Calculated properties

## [Ru(C2O4)(OH)(H2O)3] species in an aqueous medium, octahedral, doublet, ligand bound by 2 carboxyl O; ligand, in any protonation state: oxalate
B3LYP-D4/C-PCM with no outer waters results
shortest Ru–O bond distance to the ligand's carboxyl O: 2.026 Å
longest bond distance between Ru and a carboxyl O of the ligand: 2.037 Å
bond distance between ruthenium and the hydroxyl oxygen: 1.929 Å
min. Ru–water bond length: 2.119 Å
max. ruthenium–water bond length r(Ru–Ow): 2.133 Å